{"compound": "bare cubic TaN(100), distorted", "system": "C atom (bonded to N and 2 C) of intact adsorbed aniline, coverage 0.65 per nm²", "method": "RPBE ΔSCF on r2SCAN+rVV10 geometries", "remark": "not checked against measurements; the thin slab distorts; the surface is metastable, as it has a lower form; the slab is probably too thin, so it may be 0.4 eV off", "core-level C 1s binding-energy shift (relative to C bonded to N and 2 C in gaseous aniline, after adding the adsorbate-free surface's work function) [eV]": -2.45}
{"compound": "amorphous SiO2 with 4.1 OH per nm²", "system": "C atom (in a molecule with no bond to the surface; bonded to 3 H and C) of intact adsorbed BuSH, coverage 0.69 per nm²", "method": "r2SCAN ΔSCF on r2SCAN+rVV10 geometries", "remark": "not checked against measurements; one small patch, and a learned potential made the glass; the surface is metastable, as it has a lower form", "core-level C 1s binding-energy shift (relative to C bonded to 3 H and C in gaseous BuSH) [eV]": -1.12, "initial-state part of the C 1s shift (relative to C bonded to 3 H and C in gaseous BuSH) [eV]": -0.17, "final-state (screening) part of the C 1s shift (relative to C bonded to 3 H and C in gaseous BuSH) [eV]": -0.95}
{"compound": "Mo(110)-(2×1)-O (θ = 1/2, 3-fold hollow sites)", "system": "C atom (bonded to H, O and 2 C) of intact adsorbed AlMe2(OiPr), coverage 0.89 per nm²", "method": "PBEsol ΔSCF on r2SCAN+rVV10 geometries", "remark": "not checked against measurements; at best metastable, as a reacted form is lower", "core-level C 1s binding-energy shift (relative to C bonded to H, O and 2 C in gaseous AlMe2(OiPr), after adding the adsorbate-free surface's work function) [eV]": -0.69}
{"compound": "model 2 of SiO2 on polar 4H-SiC surfaces", "system": "C atom (bonded to 1 C at 1.69 Å and 3 Si at 1.90 to 1.91 Å; 0.0 Å from the defect's centre; at the interface at the Si face (0001) of 4H-SiC) at a C dangling bond (backed by three Si, a C adatom over a second-layer C) (charge +1; at the interface at the Si face (0001) of 4H-SiC) in a stack", "method": "PBEsol ΔSCF on HSE06 geometries", "remark": "atoms' shifts narrowly missed their lab check; one small model of the interface", "C 1s BE shift (reference: mean peak position inside defect-free 4H-SiC) [eV]": 2.03, "initial-state term of the C 1s XPS chemical shift, measured from the mean peak position within the 4H-SiC of the defect-free model [eV]": 2.34, "final-state contribution to the C 1s core-level shift relative to the mean line inside defect-free 4H-SiC [eV]": -0.31}